First-principles data

one adsorbed Cl atom on an Mo(211) substrate
functional: r²SCAN+rVV10
remark: the slab's magnetism may be an artefact
nearest Mo neighbor distance in the transition-state geometry of the most favorable hop: 2.30 Å
perpendicular height at the transition state for the most favourable hop, referenced to the clean surface's highest atom: 2.43 Å
Bader charge in the transition state (TS) of the easiest hop: -0.60 e
adatom spin moment magnitude (Hirshfeld) at the lowest-barrier hopping saddle point: 0.00 μB

interstitial O near the interface of Al2O3 on 4H-SiC(0001), 0.4 Å into the amorphous Al2O3 from interface 2, the C face, (000-1), of 4H-SiC against Al2O3, bonded to 1 C + 2 Si at charge +2, bonded to 1 Al + 1 C at charge -2
functional: r2SCAN
remark: one site in one model; a metastable level in HSE06; its depth differs with its charge; the same calculation in HSE06 missed its lab check
thermodynamic charge-state transition energy (+2/+1) measured from the valence band top of 4H-SiC: 0.27 eV

the aqueous cleavage of the Si-H bond of Si(SiH3)3-H (a cluster model of silicon) by OH⁻, 1 further explicit water, etchant at 1 mol/L, associative path
functional: r²SCAN-D4/SMD//B3LYP-D4
remark: this method missed its lab check; with so few waters the separated reactants lie too high, so the etchant seems too reactive
G_rel of the reactant complex (RC) at 25 °C, with the infinitely separated reactants set to zero: 26.9 kJ mol⁻¹
G(TS1) − G(separated reactants) for Si–O formation at 25 °C: 33.8 kJ mol⁻¹
free energy of the adduct intermediate relative to the isolated reactants at 25 °C: 10.5 kJ mol⁻¹
Gibbs energy change from the separated reactants to transition state 2 (Si–H bond scission accompanied by hydrogen transfer) at 25 °C: 47.5 kJ mol⁻¹
Gibbs energy ΔG of the post-reactive complex relative to the reactants at infinite separation (25 °C): -66.8 kJ mol⁻¹

α-cristobalite SiO2(101) with 4.9 single silanols per nm², reaction O-GaMe2* + Me2NNH2 → O-GaMe(NHNMe2)* + CH4 (co-reactant's ligand exchange; following O-H* + GaMe3 → O-GaMe2* + CH4; the grafted Ga is bonded to one O and one OH of the surface), 1.63 nm² cell
functional: r²SCAN+rVV10
remark: charges from the smooth valence density
QTAIM charge on the reacting O atom at the transition state: -1.49 e
QTAIM charge on the reacting Ga atom at the transition state: 1.58 e
QTAIM charge on the reacting C atom at the transition state: -0.54 e
QTAIM charge on the reacting N atom at the transition state: -0.99 e

GaAs, tantalum interstitial (Taᵢ), charge +2, spin 3/2, about Td symmetry, nucleus: Ga with 4 As at 2.37 to 2.54 Å and 1 Ta at 2.68 Å, 2.68 Å from the atom with the most spin, mean of 4 alike
functional: HSE06
remark: the isotropic part lacks core polarization
isotropic hf interaction constant a of ⁶⁹Ga: -26.6 MHz
Ga-69 dipolar hyperfine constant A_dip (A∥ = A_iso + 2A_dip): 2.88 MHz

hydroxylated wurtzite ZnO(0001), with 5.6 bridging OH per nm², C atom (bonded to 3 H and N; C-N 1.45 Å; one of 4 alike) of intact adsorbed HfCp(NMe2)3, coverage 0.92 per nm²
functional: HSE06 ΔSCF on r²SCAN+rVV10 geometries
remark: its lab check passed, but had no case like this; the slab has an unscreened polarization field; partly dissociated, with a bond stretched by over 18%; the slab's own field lowers the top's lines by roughly 0.2 eV against the substrate's; a bond of the surface opens
C 1s core ionization energy (relative to the vacuum level of the surface with no adsorbate, calibrated using one experimental peak): 287.80 eV

amorphous indium gallium zinc oxide with an atomic ratio of In:Ga:Zn = 1:3:6, O atom (neighbours Zn at 1.85 Å (which has 3 O), Zn at 1.98 Å (5 O), In at 2.17 Å (4 O); 2.78 Å from the defect) at an O vacancy holding one H (charge 0; as H on metal; the missing O was bonded to 1 In, 1 Ga and 2 Zn; nearest metals Ga at 1.9 Å, Zn at 2.0 Å, Zn at 2.3 Å, In at 2.8 Å and Ga at 3.6 Å)
functional: HSE06 on r²SCAN geometries
remark: a learned potential made the glass; it may ionize in a larger cell; this form is never the stable one in HSE06
N_s↑ − N_s↓ in the atom's PAW sphere: 0.009 electrons
p-projected spin density integrated over the atomic PAW sphere: 0.054 electrons

hydroxylated m-HfO₂(001) with 7.6 bridging OH per nm², reaction O-H* + O-Ta(NtBu)(NEt2)2* → (O)2Ta(NtBu)(NEt2)* + HNEt2 (later ligand exchange; following O-H* + Ta(NtBu)(NEt2)3 → O-Ta(NtBu)(NEt2)2* + HNEt2; the grafted Ta is bonded to two O and one OH of the surface), 1.06 nm² cell
functional: transition-state theory on rev-vdW-DF2//r²SCAN+rVV10
remark: r2SCAN+rVV10 missed its lab check on barriers; the products lie above the transition state
decimal log of the per-second rate constant for surmounting the reaction barrier at 100 °C: 0.9
decimal log of the per-second rate constant for surmounting the reaction barrier at 200 °C: 3.4
decimal log of the per-second rate constant for surmounting the reaction barrier at 300 °C: 5.1
decimal log of the per-second rate constant for surmounting the reaction barrier at 400 °C: 6.2

4H-SiC (P63mc), Si on C's site next to a vacancy of C, on the hexagonal site of C and the quasi-cubic site of C, net spin 1 μB at charge +1 and 0 μB at charge 0, in a metastable form at charge +1
functional: DD-r²SCAN
remark: from an extrapolated curve; such barriers missed their lab check, and real ones can be far lower
classical hole capture barrier at charge 0 from the configuration coordinate diagram: 0.65 eV

W_Hf near the a-HfO₂/a-SiO₂ interface, 0.3 Å into the amorphous HfO2 from interface 2, at a site bonded to 7 O
functional: r2SCAN
remark: one site in one model; includes a wider rearrangement of the stack; not converged with the cell's size; the same calculation in HSE06 missed its lab check
E(-1/-2) − E_V, with E_V of amorphous HfO₂: 3.26 eV

initially bare Si(111), with adatoms and rest atoms (2×2), after adsorbing 11.7 I per nm², 1.53 nm² cell
functional: r²SCAN+rVV10
remark: a rebuilt layer, which a real surface needn't reach; this method missed its lab check on level shifts
vacuum level shift relative to the unmodified surface, referenced to the electrostatic potential deep in the slab: 0.91 eV

Si0.5Ge0.5(100), with OH on each dimer's Si and H on its Ge, on alternate sides of the row, band of the Ge-H stretch of GeH bonded to three Si (one mode per cell) at the reacting site before the step O-H* + HfCl4 → O-HfCl3* + HCl, 1.2 nm² cell
functional: rev-vdW-DF2
remark: one random arrangement of the alloy
average length of the bonds undergoing the stretching vibration: 1.558 Å

A-type La₂O₃, silicon-fluorine pair (Si_La–F_O), charge 0, at a 4-fold site of O, C1 but nearly Cs symmetry
functional: HSE06 at r²SCAN's lattice
mean Si–O distance (defect Si to 2 O neighbours): 1.727 Å
mean F–La distance (defect F to 3 La neighbours): 2.466 Å

Si₂Cl₆/CoSi₂(111) (Si-terminated, Si precoverage 16.1 nm⁻²), 1.12 nm² cell
functional: rev-vdW-DF2
Cl–Si bond length in the adsorbate: 2.05 Å
Si–Si bond distance in the adsorbate: 2.37 Å

solid Gd(C13H32N3Si2)2(C6H16NSi) (C13H32N3Si2 has SMILES CC(C)N=C([N-]C(C)C)N([Si](C)(C)C)[Si](C)(C)C, C6H16NSi has SMILES CC(C)[N-][Si](C)(C)C), molecular crystal, space group P21/c, 4 formula units per primitive cell, hypothetical packing copied from the Ce analogue
functional: rev-vdW-DF2
remark: this method missed its lab check on differences between like compounds; this functional's sublimation energies depend on the pseudopotentials
E_sub (no ZPE or thermal corrections): 181.6 kJ mol⁻¹
approximate solid-to-gas enthalpy change at 298 K (static energy change − 2RT): 176.6 kJ mol⁻¹
ΔE (crystal → unrelaxed gas-phase molecules): 192.9 kJ mol⁻¹
energy of the gas-phase optimised molecule relative to the isolated molecule in its crystal conformation: -11.3 kJ mol⁻¹

amorphous ZrO₂ capacitor with TiN(001) electrodes and 5.2 excess O atoms per nm², Ti atom (bonded to 5 N at 1.92 to 2.14 Å; 2.2 Å from the defect's centre; 0.3 Å into the electrode from the electrode's outer plane) at an O vacancy (1.9 Å into the amorphous ZrO2 from the electrode's outer plane) in a stack
functional: PBEsol ΔSCF on r²SCAN geometries
remark: atoms' shifts narrowly missed their lab check; one small model of the interface; a lower structure may be missing
Ti 2p3/2 BE (vs. E_F, calibrated to one measured line): 455.66 eV
Ti 2p CLS vs. the average BE in the defect-free electrode interior: 0.13 eV
ΔE_init(Ti 2p) relative to the mean binding energy inside the electrode of the defect-free cell: 0.09 eV
final-state contribution to the Ti 2p core-level shift relative to the mean line inside the electrode without the defect: 0.04 eV

niobium interstitial in amorphous W₅₀Si₂₀N₃₀, relaxed from the largest voids, mean over sites
functional: r2SCAN
remark: this method missed its lab check; a learned potential made the glass; an estimate, as the glass settled further at some sites; single hops understate the barrier to diffusion
saddle-point energy of the lowest-barrier hop relative to bulk Nb: 1.48 eV

ordered Mg₀.₅Zn₀.₅O (Pmc2₁), nickel-on-magnesium substitution (Ni_Mg), an ordered alloy
functional: DD-RSH-CAM
remark: this charge state isn't settled
d_NN(Ni–O) at q = +4: 1.85 Å
displacement of Ni from the lattice site in charge state +4: 0.03 Å
d_NN(Ni–O) at q = +2: 1.85 Å
displacement of Ni from the lattice site in charge state +2: 0.01 Å
d_NN(Ni–O) at q = +1: 1.85 Å
displacement of Ni from the lattice site in charge state +1: 0.01 Å

cleavage of the Ta–N bond in TaO(OH)₂-NHTaO(OH)₂ by HO₂⁻ in aqueous solution, the O-O bond of the attacking HO₂⁻ staying whole, TaO(OH)₂-NHTaO(OH)₂ modelling oxidized Ta nitride surfaces, 3 further explicit waters, etchant at 1 mol/L, a path on which the metal first binds the new group
functional: ωB97M-V/SMD//B3LYP-D4
remark: this method missed its lab check; includes the metal's uptake of water; the metal may hold too few waters; forms with a further bridge, which can be much lower, were left out
ΔG(isolated reactants → Ta–N cleavage TS4) at 25 °C: -145.3 kJ mol⁻¹
Gibbs energy ΔG of the post-reactive complex relative to the reactants at infinite separation (25 °C): -207.8 kJ mol⁻¹

AlN, titanium-on-aluminum substitution (Ti_Al), charge -1, spin 1, about C3v symmetry, nucleus: Ti with 4 N at 2.07 to 2.22 Å, part of the defect and with the most spin
functional: PBEsol on HSE06 geometries
atomic spin population (Voronoi partitioning): 1.421 electrons

amorphous InGaZnO4 with 6.9 OH per nm², band of the skeletal bend at C bonded to three C and N (mixed with the rock of CH3 bonded to C; the highest in wavenumber of 3 such; one mode per cell) at the reacting site before the step O-H* + O-SiH2(NHtBu)* → (O)2SiH2* + tBuNH2 (earlier: SiH2(NHtBu)2 binds at O-H and loses NHtBu as tBuNH2), 1.2 nm² cell
functional: PBEsol
remark: not checked against measurements; one small patch, and a learned potential made the glass
absolute IR intensity A per cell (E-field perpendicular to the surface): 0.0 km/mol

a free-standing (210) film of 8 cation layers cut from antipolar orthorhombic (Pbca) Hf0.5Zr0.5O2, indexed on a 10.0 × 5.2 × 5.1 Å cell, Hf and Zr in alternate planes, with 3 H2O taken up on each face per 73 Å² cell
functional: one-shot HSE06 on r²SCAN+rVV10 orbitals and geometries
remark: not checked against measurements; sensitive to the arrangement of H
ionisation energy minus that of the adsorbate-free film (taken from the bulk valence band edge, mean of both sides): 0.35 eV

amorphous InGaO_x (In/Ga = 2/1), metal atom (of those within 4 Å) whose 1s level changes most at interstitial H (charge +1)
functional: HSE06 ΔSCF on r²SCAN geometries
remark: not checked against measurements; a learned potential made the glass; some sites include a lasting rearrangement of the glass
intersite spread in the chemical shift of the Ga 2p photoelectron binding energy (1σ, restricted to the 14 sites where that atom is Ga): 0.17 eV
intersite spread in the chemical shift of the In 3d photoelectron binding energy (1σ, restricted to the 19 sites where that atom is In): 0.26 eV

gas-phase protolysis Pt(CH3O)(CH3)(cod) + CH3OH → Pt(CH3O)2(cod) + CH4, cod: 1,5-cyclooctadiene
functional: PBE0-D3(BJ)//ωB97X-D3(BJ)
remark: the same calculation in ωB97M-V missed its lab check on transition metals' reaction enthalpies
298 K reaction enthalpy: -8.9 kJ mol⁻¹